DFT results

LDA gives rocksalt zirconium(IV) carbide (Fm-3m, #225) an elastic shear modulus of 177 GPa and an E of 428 GPa. When it is measured, the shear modulus is 173 GPa (face-centred cubic) and the Young's modulus is 390 GPa (293 K).

HSE06 gives Cd5Zn7Se8S4 (P1, #1) a calculated minimum direct band gap of 2.22 eV and a calculated electronic band gap Eg with SOC included of 2.13 eV.

r2SCAN+rVV10 predicts that Hf2Pt2SnGe (R3m) has a net magnetization of 0.00 μB/atom.

r2SCAN+rVV10 predicts that TlTa7Mo2N10 (P-6m2, #187) has an atomic volume of 11.2 Å3/atom.

a learned potential, on slabs that it relaxed and DFT didn't gives ordered ZnSn0.5Si0.5P2 (I-4, #82) an area-weighted surface energy of the Wulff shape (MLIP-relaxed slabs, no DFT relaxation) of 1.09 J/m², an area fraction of the dominant facet family in the Wulff shape (MLIP-relaxed slabs, no DFT relaxation) of 43 %, a flatness of the Wulff construction from slabs optimized with a machine-learned interatomic potential and not with DFT of 1, an elongation of the Wulff construction from slabs optimized with a machine learning interatomic potential but not with DFT of 1.05 and an equilibrium morphology sphericity (slabs optimised by ML potential, not by DFT) of 0.95.

r2SCAN gives the H interstitial in ScNi2P2 (Pnma, #62) a binding energy of a single interstitial H atom of -0.62 eV, a relaxation volume of one H interstitial of 1.4 Å³ and a change in total magnetic moment of the cell on adding one H atom of 0.00 Bohr magnetons.

r2SCAN with the RPA's correction gives a neutral missing O atom in CuSc3O6 (R3, #146) a formation energy of a neutral O vacancy including the random phase approximation correction of 2.17 eV.

r2SCAN predicts that ordered RbIrPtGe0.75Si0.25As (C2, #5) has a net magnetization of 0.00 μB/atom.

r2SCAN+rVV10, averaged at 300 K predicts that SiBAsO6 (P1) has an average effective mass of holes of 4.53 m₀.

r2SCAN gives the ordered Mg1.5Cd0.5RhCuSb2 (100) surface (Pm, #6) (remark: on the RhCdSb side of (100), with the saddle 0.25 eV below the gas) an energy barrier for dissociating gaseous H2 on the surface (r²SCAN) of 0 eV.

HSE06 predicts that CuBe2InTe4 (I-4, #82) has a calculated E_gap of 1.66 eV.

r2SCAN gives LaOs2B2 (Fddd, #70) an atomic volume of 15.4 Å3/atom.